Calculated properties

According to harmonic transition-state theory on r2SCAN+rVV10//rev-vdW-DF2, the reaction C6H6* → cyclo[CCHCHCHCHCH]* + H* on Si-terminated tetragonal MoSi2(112) precovered with 16.9 Si per nm² (slab cell with a surface area of 1.24 nm²) (remark: the same calculation in rev-vdW-DF2 missed its lab check on clean surfaces' barriers; the layer has a lower arrangement that the search missed; the surface itself rearranges; counts from the reactant's rearranged layer; the top may be too high, as its layer is in a higher form than the reactant's) has a log10 of the reactive sticking coefficient at 300 °C of -7.7.

At the harmonic transition-state theory on rev-vdW-DF2 level, the reaction Cu(acac)2* → Cu(acac)* + acac* on Al-terminated θ-CuAl2(001) precovered with 1.1 acac per nm² (1.83 nm² cell, acac: acetylacetonate) (remark: this method missed its lab check on clean surfaces' barriers; the barrier may be far too high, as the path may not begin at the reactant's lowest pose; the surface itself rearranges; may be too fast, as any rise to the separated fragments isn't counted) shows a decadic logarithm of the reactive sticking coefficient at 300 °C in the absence of blocking by the layer of 0.0.

According to harmonic transition-state theory on RPBE//rev-vdW-DF2, decomposition of surface-bound Si₂H₆ to SiH₃SiH₂* and H* on Ru/Si-terminated CsCl-type RuSi (110) (remark: it probably has a faster way to split) has a log10 of the reactive sticking coefficient at 300 °C of 0.0.

According to harmonic transition-state theory on optB88-vdW//rev-vdW-DF2, HCOOH* dissociation to CHOH* + O* on O/Mo(110) with an initial coverage of 6.2 O atoms/nm² (slab cell with a surface area of 1.12 nm²) (remark: the same calculation in rev-vdW-DF2 missed its lab check on clean surfaces' barriers; the barrier may be too high, as the path starts above the reactants' lowest state; any barrier to entering the layer is left out) has a decadic logarithm of the reactive sticking coefficient at 300 °C in the absence of blocking by the layer of 0.0.

According to harmonic transition-state theory on RPBE//rev-vdW-DF2, the reaction Ru(EtCp)(dmpd)* → Ru(EtCp)* + dmpd* on Ru(0001) precovered with 1.3 dmpd per nm² (1.59 nm² cell, dmpd: 2,4-dimethylpentadienyl) (remark: any barrier to entering the layer is left out; only an estimate, as no saddle converged; may be too fast, as any rise to the separated fragments isn't counted) has a decadic logarithm of the reactive sticking coefficient at 300 °C in the absence of blocking by the layer of -31.6.

According to harmonic transition-state theory on optB88-vdW//rev-vdW-DF2, scission of surface-bound RhCl(CO)₂ into surface-bound RhCl(CO) and CO on Rh(111) predosed with Cl to 6.0 atoms/nm² (slab cell with a surface area of 1.01 nm²) (remark: the same calculation in rev-vdW-DF2 missed its lab check on clean surfaces' barriers; any barrier to entering the layer is left out; may be too fast, as any rise to the separated fragments isn't counted) has a decadic logarithm of the reactive sticking coefficient at 300 °C in the absence of blocking by the layer of 0.0.

According to harmonic transition-state theory on rev-vdW-DF2, the reaction Ir(EtCp)(cod)* → Ir(cyclo[CCH2CH2CHCHCH2CH2CH])(EtCp)* + H* on Ir(111) precovered with 7.4 O per nm² (1.61 nm² cell, cod: 1,5-cyclooctadiene) (remark: this method missed its lab check on clean surfaces' barriers; any barrier to entering the layer is left out; may be too fast, as any rise to the separated fragments isn't counted) has a decadic logarithm of the reactive sticking coefficient at 300 °C in the absence of blocking by the layer of -2.3.

According to harmonic transition-state theory on RPBE//rev-vdW-DF2, the reaction Al(CH3)3* → Al(CH3)2* + CH3* on Al/Ni-terminated NiAl(110) precovered with 8.5 CO per nm² (0.94 nm² cell) (remark: the barrier may be far too high, as the top wasn't joined to the reactant; any barrier to entering the layer is left out; no saddle, as the path falls straight to the products) has a decadic logarithm of the reactive sticking coefficient at 300 °C in the absence of blocking by the layer of -20.5.

According to harmonic transition-state theory on r2SCAN+rVV10//rev-vdW-DF2, Si₃H₈(ads) → SiH₃SiH₂SiH₂(ads) + H(ads) on Si-terminated IrSi(011) (axes b < a < c) (remark: the same calculation in rev-vdW-DF2 missed its lab check on barriers; it probably has a faster way to split; no saddle was found on the path) has a log10 of the reactive sticking coefficient at 300 °C of 0.0.

According to harmonic transition-state theory on rev-vdW-DF2, the elementary step SiH₂Cl₂* → SiH₂Cl* + Cl* over Co/Si-terminated CoSi(100) with 20.5 Co adatoms per nm² (slab cell with a surface area of 1.17 nm²) (remark: this method missed its lab check on clean surfaces' barriers; the saddle is mainly another motion than the bond's breaking; further bonds break past the saddle) has a log10 of the reactive sticking coefficient at 300 °C of 0.0.

At the harmonic transition-state theory on rev-vdW-DF2 level, SiClI₃(ads) → SiI₃(ads) + Cl(ads) on TiSi(210) (Si termination, b < c < a setting) (remark: this method missed its lab check on barriers; an earlier saddle may be higher; it probably has a faster way to split; no saddle was found on the path) shows a log10 of the reactive sticking coefficient at 300 °C of 0.0.